Ta4Pt5Pd in P4/mmm / PBEsol / volume 15.7 Å3/atom
CS2 (carbon disulfide) in Cmce, -2.4% biaxial strain in the (001) plane / HSE06+D3 / computed direct gap Eg,dir 4.298 eV / median photon energy hν for optical transitions 5.290 eV